Computed values

- LaCmBr3Cl3 (P-6), 1 + 1 superlattice: PBEsol+U largest spin moment on one atom 6.864 μB
- sodium samarium telluride NaSmTe2 (R-3m): HSE06 largest spin moment on one atom 5.019 μB
- Cs1 Gd1 S1 Se1 (P2/c), 2/2 SL: HSE06 largest spin moment on one atom 7.020 μB
- strontium calcium vanadium oxide SrCaVO3 (P2/m), 1/1 SL: mTASK (remark: not the ground state) largest spin moment on one atom 2.781 μB
- TiVMo2Se4Te4 (P3m1), 1 + 1 superlattice: HSE06 largest spin moment on one atom 1.374 μB
- Li1 Se1 Sm1 Te1 (R3m), 1/1 SL: HSE06 largest spin moment on one atom 4.978 μB
- CoNiPdInSb (Pmc21), 2 + 2 superlattice: r2SCAN (remark: doubtful) largest spin moment on one atom 0.789 μB
- LaGdTa2O8 (P2), 1 + 1 superlattice: HSE06 largest spin moment on one atom 6.845 μB
- Br1 O1 Sm1 (P4/nmm): HSE06+D3(BJ) largest spin moment on one atom 4.905 μB
- LaCmCl6 (P-6): PBEsol+U largest spin moment on one atom 6.856 μB
- lithium manganese bromide Li2MnBr4 (Cmmm): HISS largest spin moment on one atom 4.667 μB
- Cl1 Cr1 S1, sheet, 2L, θ = 180°, Cl atop Cl: LAK largest spin moment on one atom 3.092 μB